Calculations on F trapped at a vacancy of Mo in MoN in Pnma (F next to 2 Mo and 3 N, host N displaced off the lattice sites) with r²SCAN yield an energy quantum of the softest of the three localised fluorine vibrations with the host held fixed of 48 meV, an intermediate ħω of the three localized F modes in a rigid host lattice of 50 meV and a highest vibrational mode energy ħω of F (host atoms fixed) of 50 meV.